DFT (r2SCAN) predicts that cubic W₂KRbO₆ in Fm-3m has a V/N of 12 Å3/atom.
r2SCAN+U predicts that the (110) surface of monoclinic WAlO₄ in P2₁/c has a specific surface energy of 1.4 J/m^2.
hybrid DFT (HSE06) gives monoclinic Ba₂CaB₂O₆ in C2/m a calculated minimum direct energy gap of 6.37 eV.
r2SCAN+rVV10 predicts that tetragonal La₈Ba in I4/mmm has a net magnetization of 0.0 μ_B/atom.
DFT (r2SCAN) gives monoclinic TaSbO₄F₂ in C2/m a ΔEf of -2.5 eV/atom.
r2SCAN+rVV10 gives KTa14Si14N35 in P-6 a shear modulus of elasticity of 55 GPa and a Young's modulus of elasticity of 137 GPa.
r2SCAN+rVV10 gives the (0001) surface of alpha-germanium nitride (remark: about 0.3 eV less on a face of like energy) a depth of the conduction band minimum below the vacuum level in semilocal DFT of 4.13 eV and an ionization potential (semilocal DFT) of 6.93 eV.
DFT (r2SCAN) predicts that orthorhombic Al₃NbO₁₂P₂ in C222₁ has a net magnetization of 0.0 μ_B/atom.
r2SCAN+rVV10 gives rhombohedral TaCaN₂ in R-3m a density of 8.67 g/cc, a formation energy with respect to competing phases of -15 meV per atom, an atomisation energy per atom of 6.52 eV/atom and a Fermi-level density of states of 0.30 per eV per atom.
hybrid DFT (HSE06) predicts that hexagonal WSi₂N₄ in P6₃/mmc has a calculated electronic band gap of 2.6 eV.
DFT (r2SCAN) gives a neutral beryllium vacancy (V_Be) in orthorhombic BeCN₂ in Pnma a net magnetic moment of the vacancy supercell relative to the pristine supercell of 0.00 μB.
hybrid DFT (HSE06) gives MoTe2O7 in P21/c a calculated electronic band gap of 4.0 eV.
r2SCAN+rVV10 predicts that the (001) surface of tetragonal Hf₃Te₂ in P4/mnc has a specific surface energy of 0.2 J/m^2.
DFT (r2SCAN) predicts that SrNdScGeO6 in Pc has a density of 6.16 g/cc and a formation energy with respect to competing phases of 18 meV per atom.
DFT (r2SCAN) predicts that the (11-21) surface of Pd6Si2As in P-62m (remark: on the PdAs side of (11−21), next to Pd) has a r2SCAN E_act for H₂S_ads dissociation of 0.28 eV and an EFS(H₂S dissociation, adjacent fragments, r²SCAN) of -1.16 eV.
r2SCANh gives orthorhombic Ra₂Ba₂O₇ in Pmma a net magnetization of 0.0 μ_B/atom.
DFT (PBEsol) predicts that the (101) surface of Al5Mo7N14 in Cmcm has a specific surface energy of 2.7 J/m^2.
DFT (r2SCAN) gives the (114) surface of tetragonal Hg₇TiMg₈ in P4/mmm (remark: on (114), next to Mg and Ti) an EFS(H₂ dissociation, adjacent fragments, r²SCAN) of -1.49 eV.
When SiC (6H, P63mc) is measured, the electron affinity is 3.8 eV. When SiC (phase not stated) is measured, the ionisation energy is 6.46 eV (p-type; sum of electron affinity and band gap). HSE06, as a correction to r2SCAN+rVV10 gives the (11-20) surface of 6H-silicon carbide an ionization energy I from DFT-HSE06 of 6.49 eV and a HSE06 electron affinity of 3.57 eV.
DFT (r2SCAN) gives orthorhombic Zn₄Be₂Au₃Cu₆ in Immm a net magnetization of 0.0 μ_B/atom.
DFT (r2SCAN) predicts that monoclinic ZrYb₄N₄ in P2/m (remark: the magnetic order is undecided) has a net magnetization of 0.0 μ_B/atom.
DFT (r2SCAN) predicts that the (130) surface of Pd4Au2Hg2Sb in Cmmm has a specific surface energy of 0.8 J/m^2.
hybrid DFT (HSE06) gives orthorhombic TiLuCaO₄F in Pnma a V/N of 14 Å3/atom.
DFT (r2SCAN) predicts that cubic AlTc₂Si in Fm-3m has a ΔEf of -0.4 eV/atom.